Within r²SCAN, a CuZn₂AlSe₄(1 1 0) slab (space group I-42m) (terminated by Zn₂Se₂ over CuAlSe₂ and, on the other side, terminated by CuAlSe₂ over Zn₂Se₂) is found to have a surface energy γ̄ (mean of top and bottom surfaces) of 0.47 J/m2 and an azimuthally averaged mean surface stress (tensile > 0) of 0.4 N/m.
a CuMnTe₄(0 0 1) slab (space group P2/m) (terminated by Te over Cu and, on the other side, terminated by Te over Mn) was studied in r²SCAN+rVV10, where its surface energy γ̄ (mean of top and bottom surfaces) equals 0.47 J/m2 and its azimuthally averaged mean surface stress (tensile > 0) equals 0.1 N/m.
an orthorhombic Ag₃Sn(0 1 0) slab (terminated by AgSn over 2 Ag and, on the other side, terminated by 2 Ag over AgSn) was studied in r²SCAN, where its surface energy γ̄ (mean of top and bottom surfaces) equals 0.82 J/m2 and its azimuthally averaged mean surface stress (tensile > 0) equals 0.7 N/m.
a La₆Mg₂₃C(1 1 0) slab (space group Fm-3m) (terminated by La₂Mg₁₁C over 2 Mg and, on the other side, terminated by 2 Mg over 2 La) was studied in r²SCAN, where its surface energy γ̄ (mean of top and bottom surfaces) equals 0.87 J/m2 and its azimuthally averaged mean surface stress (tensile > 0) equals 0.4 N/m.
Within r²SCAN, a B2 HfRh(1 1 1) slab (terminated by Rh over Hf and, on the other side, terminated by Hf over Rh) is found to have a surface energy γ̄ (mean of top and bottom surfaces) of 1.97 J/m2 and an azimuthally averaged mean surface stress (tensile > 0) of 2.4 N/m.
Within r²SCAN, a Ca₄Ti₄O₁₁(0 0 1) slab (space group P1) (terminated by O over 2 Ti and, on the other side, terminated by 2 O over 2 Ca) is found to have a surface energy γ̄ (mean of top and bottom surfaces) of 1.10 J/m2 and an azimuthally averaged mean surface stress (tensile > 0) of 0.7 N/m.
The (100) surface of Ho4NiGa12 (space group Im-3m) (ending in Ga over Ho4Ga2 and, on the other side, ending in NiGa8 over Ga) was studied in r²SCAN, where its surface energy γ̄ (mean of top and bottom surfaces) equals 1.18 J/m2 and its azimuthally averaged mean surface stress (tensile > 0) equals 1.2 N/m.
Within r²SCAN, a SrAg₂GeSi(1 1 2) slab (space group I4mm) (terminated by Ge over SrAg₂ and, on the other side, terminated by Si over SrAg₂) is found to have a surface energy γ̄ (mean of top and bottom surfaces) of 0.84 J/m2 and an azimuthally averaged mean surface stress (tensile > 0) of 0.3 N/m.
Within r²SCAN, a Mg₃₀CdZnO₃₂(1 0 0) slab (space group P4/mmm) (terminated by Mg₈O₈ over Mg₈O₈ and Mg₈O₈ and, on the other side, terminated by Mg₆CdZnO₈ over Mg₈O₈) is found to have a surface energy γ̄ (mean of top and bottom surfaces) of 0.99 J/m2, an unoccupied surface-state depth (Ec − Ess) of 1.37 eV and an azimuthally averaged mean surface stress (tensile > 0) of 3.6 N/m.
Within r²SCAN, the (210) surface of Hf4CN3 (space group Pm-3m) (ending in half a plane of Hf2N2 over Hf2CN) is found to have a surface energy γ̄ (mean of top and bottom surfaces) of 2.60 J/m2 and an azimuthally averaged mean surface stress (tensile > 0) of 2.4 N/m.
Within r²SCAN, the (100) surface of Sc5RuAl4 (space group P4/mmm) (ending in RuAl4 over 5 Sc and, on the other side, ending in 5 Sc over RuAl4) is found to have a surface energy γ̄ (mean of top and bottom surfaces) of 1.82 J/m2 and an azimuthally averaged mean surface stress (tensile > 0) of 1.5 N/m.
a V₃S₄(10-10) slab (space group P6₃/m) (terminated by a half layer of S over S and VS and, on the other side, terminated by a half layer of S over V) was studied in r²SCAN, where its surface energy γ̄ (mean of top and bottom surfaces) equals 0.72 J/m2 and its azimuthally averaged mean surface stress (tensile > 0) equals 0.3 N/m.
a Sc₃ZrCu₄(1 0 0) slab (space group P4/mmm) (terminated by Sc₃Zr over 4 Cu and, on the other side, terminated by 4 Cu over Sc₃Zr) was studied in r²SCAN, where its surface energy γ̄ (mean of top and bottom surfaces) equals 1.76 J/m2 and its azimuthally averaged mean surface stress (tensile > 0) equals 1.2 N/m.
Within r²SCAN, a Ca₁₀Pt₇Si₃(10-11) slab (space group P6₃/mcm) (terminated by Ca over Pt, Ca, Ca and Ca and, on the other side, terminated by CaPt over Ca, PtSi, Pt, Ca and Ca) is found to have a surface energy γ̄ (mean of top and bottom surfaces) of 1.08 J/m2 and an azimuthally averaged mean surface stress (tensile > 0) of 0.6 N/m.
a MnCo(1 1 1) slab (space group Pm-3m) (terminated by Co over Mn and, on the other side, terminated by Mn over Co) was studied in r²SCAN, where its surface energy γ̄ (mean of top and bottom surfaces) equals 2.72 J/m2 and its azimuthally averaged mean surface stress (tensile > 0) equals -1.4 N/m.
Within r²SCAN, a Mg₂Ni₃P(0001) slab (space group R-3m) (terminated by P over Mg and, on the other side, terminated by Mg over 3 Ni) is found to have a surface energy γ̄ (mean of top and bottom surfaces) of 1.42 J/m2 and an azimuthally averaged mean surface stress (tensile > 0) of 2.1 N/m.
a GdRu₂Ge₂(0 0 1) slab (space group I4/mmm) (terminated by Ge over 2 Ru and, on the other side, terminated by Gd over Ge) was studied in r²SCAN, where its surface energy γ̄ (mean of top and bottom surfaces) equals 1.34 J/m2 and its azimuthally averaged mean surface stress (tensile > 0) equals 0.4 N/m.
Within r²SCAN, the (110) surface of WFe4Pt (space group F-43m) (ending in WFe2Pt over 2 Fe and, on the other side, ending in 2 Fe over WFe2Pt) is found to have a surface energy γ̄ (mean of top and bottom surfaces) of 2.52 J/m2 and an azimuthally averaged mean surface stress (tensile > 0) of 2.4 N/m.
Within r²SCAN+rVV10, an Ag₂HgSnTe₂S₂(1 1 1) slab (space group Fmm2) (terminated by a half layer of Te over Hg and, on the other side, terminated by a half layer of Te over Ag) is found to have a surface energy γ̄ (mean of top and bottom surfaces) of 0.46 J/m2 and an azimuthally averaged mean surface stress (tensile > 0) of 0.1 N/m.
a Mg₂Ga(0001) slab (space group P-62c) (terminated by Mg₃Ga over Ga and, on the other side, terminated by Ga over 3 Mg) was studied in r²SCAN, where its surface energy γ̄ (mean of top and bottom surfaces) equals 0.79 J/m2 and its azimuthally averaged mean surface stress (tensile > 0) equals 0.1 N/m.
a TiRhIrZn(1 1 1) slab (space group F-43m) (terminated by Ti over Ir and, on the other side, terminated by Rh over Zn) was studied in r²SCAN, where its surface energy γ̄ (mean of top and bottom surfaces) equals 2.65 J/m2 and its azimuthally averaged mean surface stress (tensile > 0) equals 1.0 N/m.
Within r²SCAN, the (111) surface of Ca6InO8 (space group Fm-3m) (ending in 3 O over Ca3In and, on the other side, ending in O over 3 Ca) is found to have a surface energy γ̄ (mean of top and bottom surfaces) of 1.58 J/m2 and an azimuthally averaged mean surface stress (tensile > 0) of -1.4 N/m.
Within r²SCAN, a Fe₄AlSi₃(1 0 1) slab (space group P4/mmm) (terminated by a half layer of Fe over 2 Si, 2 Fe and AlSi and, on the other side, terminated by a half layer of Fe over AlSi, 2 Fe and 2 Si) is found to have a surface energy γ̄ (mean of top and bottom surfaces) of 2.89 J/m2 and an azimuthally averaged mean surface stress (tensile > 0) of 2.7 N/m.
Within r²SCAN, the (100) surface of CoIrZn6 (space group Pmm2) (ending in CoZn3 over IrZn3 and, on the other side, ending in IrZn3 over CoZn3) is found to have a surface energy γ̄ (mean of top and bottom surfaces) of 1.22 J/m2 and an azimuthally averaged mean surface stress (tensile > 0) of 3.2 N/m.